P_Co substitution at the CSL Σ5 (310)[001] symmetric tilt boundary in CaF2-structured CoSi2, Co-site substitution, d = 0.2 Å from the GB plane, GB area per solute 0.89 nm² / r²SCAN (remark: not checked against measurements) / ΔE_seg from a substitutional site in bulk CoSi2 (negative = attractive) -0.59 eV